First-principles data

Crystal, Symmetry, Theory, Result, lab value
orthorhombic CLa3Sb(041) surface, "Cmmm, No. 65", r²SCAN, work function 2.83 eV, -
monoclinic MoO3, "P2_1, No. 4", r²SCAN, formation energy from the elements -2.05 eV atom⁻¹, "MoO3 (molybdite, Pnma): formation enthalpy = -745.2 kJ/mol (298 K)"
triclinic AgCdHgTe3(100) surface, "P-1, No. 2", r²SCAN+rVV10, surface energy per unit area 0.36 J/m2, -
NaLaTe2, R-3m, r²SCAN+rVV10, weighted surface energy of the Wulff shape 0.43 J/m2; flatness of the minimum-surface-energy crystal shape 1.28; crystal elongation from the Wulff construction 1; equilibrium morphology sphericity 0.84; ΔE_f (5 nm particle) -1.514 eV atom⁻¹, -
orthorhombic CdLaSe4Y, "Imma, No. 74", r²SCAN+rVV10, calculated min. direct gap 1.06 eV, -
tetragonal Os4Tl3Zr6, "I4/mmm, No. 139", r²SCAN, calculated E_gap 0.00 eV, -
Ca5O(PO4)3, P63/m, r²SCAN, density 3.15 g cm⁻³; signed distance to the hull of all other phases (positive above) 27 meV atom⁻¹; crystal binding energy relative to isolated atoms 5.80 eV atom⁻¹, -
hexagonal Al6BC7Nb14, "P6_3/m, No. 176", r²SCAN, cell volume per atom 14.3 Å³ per atom, -
monoclinic Ac4S4SeTe, "P2_1/m, No. 11", r²SCAN+rVV10, cell volume per atom 29.6 Å³ per atom, -
tetragonal AlGeLaO6Sr(111) surface, "P4_2/mmc, No. 131", r²SCAN, surface energy per unit area 1.55 J/m2, -
orthorhombic FFeO, "Pmc2_1, No. 26", r²SCAN+U, "maximum local magnetic moment 3.91 μ_B; magnetisation μ_0M 0.00 T; lowest energy among non-FM spin configurations, referenced to FM -187 meV per magnetic atom", "FFeO (tetragonal, P42/mnm): ordered moment = 4.8 μB (for Fe, neutron diffraction)"
GeSi3, P-4m2, r²SCAN+rVV10, formation energy from the elements 0.01 eV atom⁻¹, -